Calculations on Zn at a substitutional site in Si-I (charge -1, spin 1/2, about Cs symmetry, nucleus: Si with 3 Si at 2.34 to 2.35 Å and 1 Zn at 2.50 Å, with the most spin) with DD-PBE0 on HSE06 geometries (remark: the isotropic part lacks core polarization) yield a ²⁹Si Fermi contact term of -107 MHz and an anisotropic part b of the silicon-29 hyperfine interaction (where A∥ = a + 2b) of -33.7 MHz.